First-principles data

4H-SiC(000-1), with one H on each top C atom, after adsorbing 4.1 HCl per nm², 0.98 nm² cell by r2SCAN+rVV10 (remark: a rebuilt layer, which a real surface needn't reach; on the hexagonally stacked one of this polytype's two terraces) -> total number of ruptured back bonds in the cell 4
mixed H/Br-terminated Ge(100)-(2×1), made from the one-H-per-dimer-atom surface by replacing 4.7 H per nm² with Br, 1.28 nm² cell by r2SCAN+rVV10 -> total number of ruptured back bonds in the cell 0